Calculated properties

Crystal, Symmetry, Functional, Result
La₅Si₂B₈, P4/mbm, r2SCAN meta-GGA, mean interband ε2 from 800 to 2500 nm 25
Ca₂LaSnO, P4/mmm, r2SCAN meta-GGA, reflectance (450 nm) 42 %; reflectance (550 nm) 39 %; reflectance (633 nm) 34 %; reflectance (650 nm) 32 %
Ba2Sr3InAl5, P-6m2, r2SCAN meta-GGA, nearest neighbours (Al–Al) 2.72 Å; nearest neighbours (Sr–Al) 3.45 Å; nearest neighbours (Ba–Al) 3.48 Å; nearest neighbours (Sr–In) 3.48 Å
LiBeAsO₄, I4̄, r2SCAN meta-GGA, mean Bader basin volume (Li) 3.3 Å³; mean Bader basin volume (Be) 1.3 Å³; mean Bader basin volume (As) 7.5 Å³; mean Bader basin volume (O) 15.5 Å³
Zn₂Ti₃O₈, C2/m, r²SCAN shifted to the HSE06 gap, onset of direct absorption at 1 per μm 4.31 eV; computed onset above band gap 0.38 eV; onset of direct absorption at 10 per μm 4.67 eV; direct absorption at 589 nm 0.00 per μm; efficiency of an ideal solar cell 0.5 μm thick by direct absorption 0.0 %
Ba₃SbP, Cmmm, r²SCAN+SOC, valence spin splitting 0.00 meV; valence spin splitting coefficient α 0.00 eV Å; conduction spin splitting 0.00 meV; conduction spin splitting coefficient α 0.00 eV Å
Zr2Ag3Al2, Cmmm, r2SCAN meta-GGA, interband ε2 (0.5 eV) 50; interband ε2 (0.75 eV) 42; interband ε2 (1 eV) 37; interband ε2 (1.25 eV) 34; interband ε2 (1.5 eV) 29; interband ε2 (2 eV) 22
MgIBr, P2₁/m, r²SCAN+rVV10, computed least direct gap with spin-orbit coupling 4.04 eV